Calculated properties

## clean NiSi(010) surface (indexed in Pnma with b as the shortest axis), N atom (bonded to 2 C and Ta, and to Si of the surface) of intact adsorbed Ta(NtBu)(NEt2)3, surface coverage 0.44 nm⁻²
RPBE ΔSCF on r²SCAN+rVV10 geometries results
remark: not checked against measurements; the thin slab distorts; the surface is metastable, as it has a lower form
core-level N 1s binding-energy shift (relative to N bonded to 2 C and Ta in gaseous Ta(NtBu)(NEt2)3, after adding the adsorbate-free surface's work function): 1.05 eV

## hydroxylated monoclinic HfO2 (-111) facet with 2.3 terminal OH and 2.3 μ-OH groups per nm², N atom (bonded to 2 C and Sn; N-C 1.44 to 1.45 Å, N-Sn 2.08 Å) of intact adsorbed Sn(NMe2)4, surface coverage 0.76 nm⁻²
HSE06 ΔSCF on r²SCAN+rVV10 geometries results
remark: not checked against measurements; at best metastable, as a reacted form is lower
ΔBE(N 1s) relative to N bound to 2 C and Sn in TDMASn vapor: -1.06 eV

## c-boron nitride, H-S pair (H_i–S_N), charge 0, atom: N with 4 B at 1.54 to 1.57 Å, 1.9 Å from the defect
r²SCAN ΔSCF results
remark: such values missed their lab check
N 1s core-level shift relative to the perfect crystal: -0.46 eV
initial-state N 1s binding-energy shift with respect to the pristine crystal: -0.31 eV
core-hole screening component of the nitrogen 1s XPS chemical shift vs. the defect-free crystal: -0.15 eV

## surface-hydroxylated m-ZrO2(-111) (4.5 OH_br/nm²), N atom (in C4H12HfN2; bonded to 2 C and Hf; accepting an H bond from O) of the adsorbed product of the step O-H* + O-Hf(NMe2)3* → (O)2Hf(NMe2)2* + HNMe2 (earlier: Hf(NMe2)4 binds at O-H and loses NMe2 as HNMe2), surface coverage 0.75 nm⁻²
HSE06 ΔSCF on r²SCAN+rVV10 geometries results
remark: not checked against measurements; the product may have lower forms
core-level shift (CLS) of N 1s referenced to the N atom with 2 C and one Hf as nearest neighbors in an isolated Hf(NMe2)4 molecule: -0.63 eV

## non-crystalline Si3N4 functionalized with NH2 at 4.3 groups/nm² and NH at 4.3 groups/nm², N atom (in a molecule with no bond to the surface; bonded to 2 C and Si; accepting an H bond from N) of intact adsorbed SiMe3(NMe2), surface coverage 0.86 nm⁻²
PBEsol ΔSCF on r²SCAN+rVV10 geometries results
remark: not checked against measurements; one small patch, and a learned potential made the glass; the surface is metastable, as it has a lower form
XPS chemical shift of N 1s with respect to N bonded to 2 C and one Si in gaseous (dimethylamino)trimethylsilane: -0.59 eV

## OH-terminated anatase TiO2(001) (4.7 terminal OH nm⁻²), N atom (in C11H24HfN3; bonded to H, 2 C and Hf) of reacted HfCp(NMe2)3 (turned into C11H24HfN3 (with H from the slab, on O)), surface coverage 0.78 nm⁻²
HSE06 ΔSCF on r²SCAN+rVV10 geometries results
remark: not checked against measurements; the real surface's full reconstruction is left out; other products may be lower
core-level shift of N 1s, referenced to N bonded to 2 C and Hf in isolated HfCp(NMe2)3, mean of 3 such atoms: 2.27 eV

## clean TiN(100) surface, N atom (in C12H29N3Ta; bonded to 2 C and Ta) of the adsorbed product of the step Ta(NtBu)(NEt2)3 → Ta(NtBu)(NEt2)2* + NEt2*, surface coverage 0.86 nm⁻²
r²SCAN ΔSCF on r²SCAN+rVV10 geometries results
remark: not checked against measurements; the product may have lower forms; the hole is probably overscreened in this small cell
core-level N 1s binding-energy shift (relative to N bonded to 2 C and Ta in gaseous Ta(NtBu)(NEt2)3, after adding the adsorbate-free surface's work function): -0.93 eV
final-state (screening) part of the N 1s shift (relative to N bonded to 2 C and Ta in gaseous Ta(NtBu)(NEt2)3, after adding the adsorbate-free surface's work function): -1.73 eV

## bare Ge(100) p(2×2) surface with tilted dimers, N atom (in C2H6N; bonded to 2 C, and to Ge of the surface) of the adsorbed product of the step Ta(NMe2)5 → Ta(NMe2)4* + NMe2*, surface coverage 0.78 nm⁻²
HSE06 ΔSCF on r²SCAN+rVV10 geometries results
remark: not checked against measurements; the product may have lower forms
ΔBE(N 1s) referenced to N with 2 C neighbors and one Ta neighbor in gaseous Ta(NMe2)5, 5-atom average: -0.13 eV

## clean GaAs(110) surface, N atom (bonded to 2 C and Hf, and to Ga of the surface) of intact adsorbed HfCp(NMe2)3, surface coverage 0.74 nm⁻²
PBEsol ΔSCF on r²SCAN+rVV10 geometries results
remark: not checked against measurements
core-level shift of N 1s, referenced to N bonded to 2 C and Hf in isolated HfCp(NMe2)3, mean of 3 such atoms: 0.52 eV

## dimerized Si(100) (2×1) with a monolayer of F, one on each dimer atom, N atom (in C8H24N4Ta; bonded to 2 C and Ta; N-C 1.44 to 1.45 Å, N-Ta 2.04 Å; one of 2 alike) of reacted Ta(NMe2)5 (split into C8H24FN4Ta (with F from the slab, with no bond to the surface) and C2H6N (on Si)), surface coverage 0.85 nm⁻²
r²SCAN ΔSCF on r²SCAN+rVV10 geometries results
remark: not checked against measurements; other products may be lower
ΔBE(N 1s) referenced to N with 2 C neighbors and one Ta neighbor in gaseous Ta(NMe2)5, 5-atom average: 0.24 eV
initial-state contribution to the N 1s core-level binding-energy shift relative to N bonded to 2 C and Ta in gaseous Ta(NMe2)5, averaged over 5 such atoms: 1.22 eV
ΔEFS, final-state part of the N 1s CLS referenced to N bound to 2 C and Ta in gaseous Ta(N(CH3)2)5, mean of 5 such atoms: -0.98 eV

## Al2O3/GaN(0001) interface, N atom (bonded to 1 N at 1.26 Å and 2 Ga at 2.01 to 2.11 Å; 1.6 Å from the defect's centre; 4.6 Å into the GaN from the interface at the Ga face (0001) of GaN) at a Ga vacancy (charge +3; 6.1 Å into the GaN from the interface at the Ga face (0001) of GaN) in a stack
PBEsol ΔSCF on HSE06 geometries results
remark: atoms' shifts narrowly missed their lab check; one small model of the interface; the glass has partly ordered; atoms move off their sites
N 1s CLS vs. the same atom with the defect absent: 2.45 eV
initial-state part of the defect-induced N 1s BE shift (same atom, with vs. without the defect): 2.74 eV
final-state component of the N 1s CLS vs. the same atom in the defect-free cell: -0.29 eV

## hydroxylated wurtzite ZnO(0001), with 5.6 bridging OH per nm², N atom (in C4H12InN2; bonded to 2 C and In) of the adsorbed product of the step O-H* + In(NMe2)3 → O-In(NMe2)2* + HNMe2, coverage 0.92 per nm²
r²SCAN ΔSCF on r²SCAN+rVV10 geometries results
remark: not checked against measurements; the slab has an unscreened polarization field; the product may have lower forms
core-level N 1s binding-energy shift (relative to N bonded to 2 C and In in gaseous In(NMe2)3): -2.77 eV
initial-state part of the N 1s shift (relative to N bonded to 2 C and In in gaseous In(NMe2)3): -2.01 eV
final-state (screening) part of the N 1s shift (relative to N bonded to 2 C and In in gaseous In(NMe2)3): -0.76 eV

## Ir(111) surface with a 1/4 ML (2×2) oxygen overlayer in fcc hollow sites, N atom (bonded to 2 C and Hf; N-C 1.36 to 1.46 Å, N-Hf 2.18 Å; one of 2 alike) of intact adsorbed HfCp(NMe2)3, surface coverage 0.98 nm⁻²
RPBE ΔSCF on r²SCAN+rVV10 geometries results
remark: not checked against measurements
core-level N 1s binding-energy shift (relative to N bonded to 2 C and Hf in gaseous HfCp(NMe2)3, a mean over 3 such atoms, after adding the adsorbate-free surface's work function): 0.09 eV

## bare Al(111), N atom (in NH; bonded to H, and to 3 Al of the surface) of the adsorbed product of the step NH2* → NH* + H* (earlier: NH2 is adsorbed alone), coverage 0.91 per nm²
RPBE ΔSCF on r²SCAN+rVV10 geometries results
remark: not checked against measurements; the product may have lower forms
EB(N 1s) + Φ(adsorbate-free surface) − EB(N 1s of N bonded to 3 H in gas-phase NH3): -4.08 eV

## GaN capped with Si3N4 on its polar surfaces, N atom (bonded to 4 Ga at 1.93 to 1.97 Å; 3.2 Å from the defect's centre; 5.9 Å into the GaN from the interface at the N face (000-1) of GaN) at an N vacancy (charge -1; 6.0 Å into the GaN from the interface at the N face (000-1) of GaN) in a stack
PBEsol ΔSCF on HSE06 geometries results
remark: atoms' shifts narrowly missed their lab check; one small model of the interface
N 1s CLS vs. the same atom with the defect absent: -0.59 eV
initial-state part of the defect-induced N 1s BE shift (same atom, with vs. without the defect): -0.46 eV
final-state component of the N 1s CLS vs. the same atom in the defect-free cell: -0.13 eV

## a-SiO2 between two TiN(001) contacts (1.7 extra O/nm²), N atom (bonded to 6 Ti at 2.02 to 2.15 Å; 3.0 Å from the defect's centre; 4.2 Å into the electrode from the electrode's other outer plane) at O on N's site (4.2 Å into the electrode from the electrode's outer plane) in a stack
LAK ΔSCF on r²SCAN geometries results
remark: atoms' shifts narrowly missed their lab check; one small model of the interface
N 1s CLS vs. the same atom with the defect absent: 0.09 eV